DFT results

In2PAs (P-4m2, tetragonal), +1.6% (110) biaxial strain, out-of-plane dimension fixed | PET-MAD-S 1.6+D3(BJ) (machine-learned potential) | minimum optical phonon frequency ω_min at the Γ point (imaginary modes negative): 63.26 1/cm